* monoclinic BiAsTe3 (P2_1/m): r²SCAN with spin–orbit coupling (remark: The undoped crystal's own electrons and holes change the coefficient by 10 μV/K or more up to 10¹⁸ per cm³ at 300 K, up to 10²⁰ at 600 K and up to 10²⁰ at 900 K, and the second set's often at heavier doping and lower temperature too. Those values, of which some even have their sign reversed, hang on the gap, and on giving electrons and holes the same relaxation time. r2SCAN usually makes a gap too narrow. HSE06 gives these bands a gap of 0.40 eV) undoped carriers of each sign (300 K) 1.8e+17 per cm³, undoped carriers of each sign (600 K) 9.3e+18 per cm³, undoped carriers of each sign (900 K) 4.6e+19 per cm³
* rhombohedral SnGeTe2 (R3m): HSE06 with spin–orbit coupling undoped carriers of each sign (300 K) 3.3e+18 per cm³, undoped carriers of each sign (600 K) 1.6e+19 per cm³, undoped carriers of each sign (900 K) 4e+19 per cm³
* tetragonal CdIn2Se4 (cadmium indium selenide) (I-42m): HSE06 with spin–orbit coupling undoped carriers of each sign (900 K) 1.5e+15 per cm³
* monoclinic W2SeS3 (Pm): r²SCAN with spin–orbit coupling (remark: The undoped crystal's own electrons and holes change the coefficient by 10 μV/K or more up to 10¹⁸ per cm³ at 900 K, and the second set's often at heavier doping and lower temperature too. Those values hang on the gap, and on giving electrons and holes the same relaxation time. r2SCAN usually makes a gap too narrow. HSE06 gives these bands a gap of 1.39 eV) undoped carriers of each sign (600 K) 3.3e+15 per cm³, undoped carriers of each sign (900 K) 1.9e+17 per cm³
* BaSr2As2 (P-3m1): r²SCAN with spin–orbit coupling undoped carriers of each sign (900 K) 1.5e+16 per cm³
* monoclinic ZnSnAsP (Cc): r²SCAN with spin–orbit coupling (remark: The undoped crystal's own electrons and holes change the coefficient by 10 μV/K or more up to 10¹⁸ per cm³ at 900 K, and the second set's often at heavier doping and lower temperature too. Those values hang on the gap, and on giving electrons and holes the same relaxation time. r2SCAN usually makes a gap too narrow. HSE06 gives these bands a gap of 1.14 eV) undoped carriers of each sign (600 K) 7e+15 per cm³, undoped carriers of each sign (900 K) 1.8e+17 per cm³
* kesterite-type CZGeSe: r²SCAN with spin–orbit coupling (remark: The undoped crystal's own electrons and holes change the coefficient by 10 μV/K or more up to 10¹⁹ per cm³ at 600 K and up to 10²⁰ at 900 K, and the second set's often at heavier doping and lower temperature too. Those values, of which some even have their sign reversed, hang on the gap, and on giving electrons and holes the same relaxation time. r2SCAN usually makes a gap too narrow. HSE06 gives these bands a gap of 0.99 eV) undoped carriers of each sign (300 K) 1.2e+16 per cm³, undoped carriers of each sign (600 K) 8.4e+17 per cm³, undoped carriers of each sign (900 K) 6.6e+18 per cm³
* γ-molybdenum monocarbide (P-6m2): r²SCAN with spin–orbit coupling (remark: The undoped crystal's own electrons and holes change the coefficient by 10 μV/K or more up to 10²¹ per cm³ at 300 K, up to 10²¹ at 600 K and up to 10²¹ at 900 K, and the second set's often at heavier doping and lower temperature too. Those values hang on the overlap, and on giving electrons and holes the same relaxation time. r2SCAN can close a real gap. HSE06 gives these bands no gap) undoped carriers of each sign (300 K) 3.8e+21 per cm³, undoped carriers of each sign (600 K) 3.8e+21 per cm³, undoped carriers of each sign (900 K) 3.9e+21 per cm³
* trigonal CaMg2Bi2 (P-3m1): r²SCAN with spin–orbit coupling (remark: The undoped crystal's own electrons and holes change the coefficient by 10 μV/K or more up to 10¹⁸ per cm³ at 600 K and up to 10¹⁹ at 900 K, and the second set's often at heavier doping and lower temperature too. Those values hang on the gap, and on giving electrons and holes the same relaxation time. r2SCAN usually makes a gap too narrow. HSE06 gives these bands a gap of 0.51 eV) undoped carriers of each sign (300 K) 5.6e+14 per cm³, undoped carriers of each sign (600 K) 2.6e+17 per cm³, undoped carriers of each sign (900 K) 2.8e+18 per cm³
* triclinic MgNb4O10 (P1): HSE06 with spin–orbit coupling undoped carriers of each sign (600 K) 2.5e+15 per cm³, undoped carriers of each sign (900 K) 2.7e+17 per cm³
* PrCd3P3 (P63/mmc): r²SCAN with spin–orbit coupling (remark: The undoped crystal's own electrons and holes change the coefficient by 10 μV/K or more up to 10¹⁸ per cm³ at 600 K and up to 10¹⁹ at 900 K, and the second set's often at heavier doping and lower temperature too. Those values hang on the gap, and on giving electrons and holes the same relaxation time. r2SCAN usually makes a gap too narrow. In the DFT code and without spin-orbit coupling, HSE06 gives these bands a gap of 0.98 eV) undoped carriers of each sign (300 K) 1.5e+14 per cm³, undoped carriers of each sign (600 K) 2e+17 per cm³, undoped carriers of each sign (900 K) 3e+18 per cm³
* cubic Ga4As3N (P-43m): r²SCAN with spin–orbit coupling (remark: The undoped crystal's own electrons and holes change the coefficient by 10 μV/K or more up to 10²¹ per cm³ at 300 K, up to 10²¹ at 600 K and up to 10²¹ at 900 K, and the second set's often at heavier doping and lower temperature too. Those values hang on the overlap, and on giving electrons and holes the same relaxation time. r2SCAN can close a real gap. HSE06 gives these bands no gap) undoped carriers of each sign (300 K) 1.1e+20 per cm³, undoped carriers of each sign (600 K) 1.3e+20 per cm³, undoped carriers of each sign (900 K) 1.7e+20 per cm³
* trigonal holmium(III) hydride: r²SCAN with spin–orbit coupling (remark: The undoped crystal's own electrons and holes change the coefficient by 10 μV/K or more up to 10¹⁹ per cm³ at 300 K, up to 10¹⁹ at 600 K and up to 10²⁰ at 900 K, and the second set's often at heavier doping and lower temperature too. Those values hang on the gap, and on giving electrons and holes the same relaxation time. r2SCAN usually makes a gap too narrow. In the DFT code and without spin-orbit coupling, HSE06 gives these bands a gap of 0.18 eV) undoped carriers of each sign (300 K) 1.1e+19 per cm³, undoped carriers of each sign (600 K) 2.3e+19 per cm³, undoped carriers of each sign (900 K) 3.7e+19 per cm³
* trigonal CaGe2 (calcium digermanide) (P-3m1): HSE06 with spin–orbit coupling undoped carriers of each sign (300 K) 2.9e+20 per cm³, undoped carriers of each sign (600 K) 3.1e+20 per cm³, undoped carriers of each sign (900 K) 3.5e+20 per cm³
* monoclinic ZnSb2 (P2_1/c): r²SCAN with spin–orbit coupling (remark: The undoped crystal's own electrons and holes change the coefficient by 10 μV/K or more up to 10¹⁸ per cm³ at 600 K and up to 10¹⁹ at 900 K, and the second set's often at heavier doping and lower temperature too. Those values hang on the gap, and on giving electrons and holes the same relaxation time. r2SCAN usually makes a gap too narrow. HSE06 gives these bands a gap of 0.80 eV) undoped carriers of each sign (300 K) 3.1e+14 per cm³, undoped carriers of each sign (600 K) 2.2e+17 per cm³, undoped carriers of each sign (900 K) 2.8e+18 per cm³
* kawazulite (Bi2Te2Se): HSE06 with spin–orbit coupling undoped carriers of each sign (300 K) 8.1e+16 per cm³, undoped carriers of each sign (600 K) 3e+18 per cm³, undoped carriers of each sign (900 K) 1.3e+19 per cm³
* tetragonal Hf2ZrNi4Bi2Sb2 (I-42m): HSE06 with spin–orbit coupling undoped carriers of each sign (300 K) 2e+14 per cm³, undoped carriers of each sign (600 K) 2.3e+17 per cm³, undoped carriers of each sign (900 K) 3.5e+18 per cm³
* orthorhombic BaAl2Si2 (Cmcm): r²SCAN with spin–orbit coupling (remark: The undoped crystal's own electrons and holes change the coefficient by 10 μV/K or more up to 10²¹ per cm³ at 300 K, up to 10²¹ at 600 K and up to 10²¹ at 900 K, and the second set's often at heavier doping and lower temperature too. Those values, of which some even have their sign reversed, hang on the overlap, and on giving electrons and holes the same relaxation time. r2SCAN can close a real gap) undoped carriers of each sign (300 K) 5.7e+20 per cm³, undoped carriers of each sign (600 K) 6e+20 per cm³, undoped carriers of each sign (900 K) 6.6e+20 per cm³
* orthorhombic Sc3VO7 (C222_1): r²SCAN with spin–orbit coupling undoped carriers of each sign (900 K) 6.4e+15 per cm³
* monoclinic InSeS (P2_1/c): r²SCAN with spin–orbit coupling undoped carriers of each sign (900 K) 1.1e+16 per cm³
* Ag2MgGeO4 (I-4): r²SCAN with spin–orbit coupling (remark: The undoped crystal's own electrons and holes change the coefficient by 10 μV/K or more up to 10¹⁸ per cm³ at 600 K and up to 10²⁰ at 900 K, and the second set's often at heavier doping and lower temperature too. Those values, of which some even have their sign reversed, hang on the gap, and on giving electrons and holes the same relaxation time. r2SCAN usually makes a gap too narrow. HSE06 gives these bands a gap of 1.93 eV) undoped carriers of each sign (600 K) 9.3e+16 per cm³, undoped carriers of each sign (900 K) 2.1e+18 per cm³
* tetragonal MgIn2Te4 (magnesium indium telluride) (I-4): r²SCAN with spin–orbit coupling undoped carriers of each sign (900 K) 7.8e+15 per cm³
* monoclinic ScSi4B18C (C2/m): r²SCAN with spin–orbit coupling (remark: The undoped crystal's own electrons and holes change the coefficient by 10 μV/K or more up to 10¹⁸ per cm³ at 900 K, and the second set's often at heavier doping and lower temperature too. Those values hang on the gap, and on giving electrons and holes the same relaxation time. r2SCAN usually makes a gap too narrow) undoped carriers of each sign (600 K) 3e+15 per cm³, undoped carriers of each sign (900 K) 2.6e+17 per cm³
* orthorhombic RuBr3 (ruthenium tribromide) (Pmmn): r²SCAN with spin–orbit coupling (remark: The undoped crystal's own electrons and holes change the coefficient by 10 μV/K or more up to 10²⁰ per cm³ at 300 K, up to 10²¹ at 600 K and up to 10²¹ at 900 K, and the second set's often at heavier doping and lower temperature too. Those values, of which some even have their sign reversed, hang on the gap, and on giving electrons and holes the same relaxation time. r2SCAN usually makes a gap too narrow. HSE06 gives these bands a gap of 1.11 eV; The holes are so heavy that they may hop rather than move in bands, which the calculation assumes) undoped carriers of each sign (300 K) 1.9e+19 per cm³, undoped carriers of each sign (600 K) 1.9e+20 per cm³, undoped carriers of each sign (900 K) 4.8e+20 per cm³
* monoclinic BiInO4 (P2/c): HSE06 with spin–orbit coupling undoped carriers of each sign (900 K) 1.1e+17 per cm³
* orthorhombic HgP2 (Pna2_1): HSE06 with spin–orbit coupling undoped carriers of each sign (900 K) 1.3e+15 per cm³
* rhombohedral MgHgSeS (R3m): HSE06 with spin–orbit coupling undoped carriers of each sign (600 K) 2.8e+14 per cm³, undoped carriers of each sign (900 K) 2.2e+16 per cm³
* triclinic ZnInGaTeSe3 (P1): r²SCAN with spin–orbit coupling undoped carriers of each sign (900 K) 3.3e+15 per cm³
* rhombohedral Ga4AlSb5 (R3m): r²SCAN with spin–orbit coupling (remark: The undoped crystal's own electrons and holes change the coefficient by 10 μV/K or more up to 10¹⁸ per cm³ at 600 K and up to 10¹⁹ at 900 K, and the second set's often at heavier doping and lower temperature too. Those values, of which some even have their sign reversed, hang on the gap, and on giving electrons and holes the same relaxation time. r2SCAN usually makes a gap too narrow. HSE06 gives these bands a gap of 0.76 eV) undoped carriers of each sign (300 K) 4.2e+14 per cm³, undoped carriers of each sign (600 K) 1.1e+17 per cm³, undoped carriers of each sign (900 K) 1.3e+18 per cm³
* orthorhombic Ba2PtO3 (Immm): HSE06 with spin–orbit coupling undoped carriers of each sign (900 K) 8.5e+15 per cm³
* tetragonal Sr5Si3 (I4/mcm): HSE06 with spin–orbit coupling undoped carriers of each sign (300 K) 1e+20 per cm³, undoped carriers of each sign (600 K) 1.7e+20 per cm³, undoped carriers of each sign (900 K) 2.7e+20 per cm³
* monoclinic Ba2SnSbP (P2_1/m): r²SCAN with spin–orbit coupling (remark: The undoped crystal's own electrons and holes change the coefficient by 10 μV/K or more up to 10¹⁹ per cm³ at 300 K, up to 10²⁰ at 600 K and up to 10²⁰ at 900 K, and the second set's often at heavier doping and lower temperature too. Those values, of which some even have their sign reversed, hang on the gap, and on giving electrons and holes the same relaxation time. r2SCAN usually makes a gap too narrow. HSE06 gives these bands a gap of 0.23 eV) undoped carriers of each sign (300 K) 2.5e+18 per cm³, undoped carriers of each sign (600 K) 1.5e+19 per cm³, undoped carriers of each sign (900 K) 3.5e+19 per cm³